{"formula": "amorphous oxide of In and Ga in the atomic ratio 1:1", "case": "O atom (neighbours In at 2.13 Å (which has 6 O), In at 2.14 Å (5 O), In at 2.16 Å (6 O)), defect-free, quenched sample 5", "xc": "LAK ΔSCF on r²SCAN geometries", "remark": "not checked against measurements; a learned potential made the glass", "core-level O 1s binding-energy shift (relative to its element's mean in the defect-free film) [eV]": -0.64}
{"formula": "reaction Sc(Me-amd)Cp2* → Sc(Me-amd)(Cp)* + (Cp)* on Al/Sc-terminated Al3Sc(111) precovered with 10.3 Sc per nm²", "case": "2.03 nm² cell, Me-amd: N,N'-dimethylacetamidinate", "xc": "RPBE//rev-vdW-DF2", "remark": "the program warned about an electronic state; an adsorbate's ring lies on the surface, and has nearly left its metal; an adsorbed state may be short-lived; it may split as it lands; the path may rise further; only an estimate, as no saddle converged", "activation barrier from the adsorbed reactant [eV]": 0.03}